the S adatom on Mo(110) (1.8 S atoms/nm², most stable site) was studied in rev-vdW-DF2 (remark: this method missed its lab check on pure metals), where its E_ads(S) vs. H2S(g) − H2(g) (exothermic if < 0) equals -3.10 eV. AlCl3 on unpassivated, bare W(110) (coverage 0.88 per nm², intact) was studied in r2SCAN+rVV10 (remark: this method missed its lab check; at best metastable, as a reacted form is lower in r2SCAN+rVV10), where its ΔE_ads relative to ½ Al2Cl6(g) equals -1.99 eV. AlMe2Cl adsorbed on Ru(0001), with a full layer of H in fcc hollows (coverage 0.99 per nm², intact) was studied in r2SCAN+rVV10 (remark: not checked against measurements), where its adsorption energy relative to ½ [AlMe2Cl]2 equals 0.11 eV. Within rev-vdW-DF2 on r2SCAN+rVV10 geometries, the system of one N2 molecule and an unsupported graphene layer with a naphthalene-like C10 unit cut out and each of the 8 rim atoms functionalized with one H (remark: r2SCAN+rVV10 missed its lab check on the few such cases measured) is found to have a physisorption energy (negative if bound) of -0.112 eV. Within r2SCAN+rVV10, Al(CH3)3 on a clean GaN(10-10) slab (coverage 1.01 per nm², intact) (remark: not checked against measurements; partly dissociated, with a bond stretched by over 18%; at best metastable, as a reacted form is lower in r2SCAN+rVV10) is found to have an E(adsorbate/surface) − E(surface) − ½E(Al2Me6) of -1.89 eV. Within rev-vdW-DF2//r2SCAN+rVV10, AlCl3 adsorbed on hydroxylated α-Al2O3(1-102), with 4.1 terminal OH and 4.1 bridging OH per nm² (coverage 0.82 per nm², intact) (remark: not checked against measurements; partly dissociated, with a bond stretched by over 18%; a bond of the surface opens) is found to have a ΔE_ads relative to ½ Al2Cl6(g) of -2.36 eV. Within RPBE on rescaled rev-vdW-DF2 geometries, atomic nitrogen adsorbed on the silicon-terminated (021) surface of ZrSi2 (axes c < a < b, 1.6 N atoms/nm², most stable site) (remark: the same calculation in rev-vdW-DF2 missed its lab check on pure metals) is found to have an adsorption energy of N relative to gas-phase NH3 − 3/2 H2 (negative = exothermic) of 0.16 eV. AlMe3 adsorbed on α-cristobalite SiO2(101) with 4.9 Cl per nm² (coverage 0.61 per nm², intact) was studied in ωB97M-V//r2SCAN+rVV10 (remark: not checked against measurements; at best metastable, as a reacted form is lower in r2SCAN+rVV10), where its E(adsorbate/surface) − E(surface) − ½E(Al2Me6) equals 0.02 eV.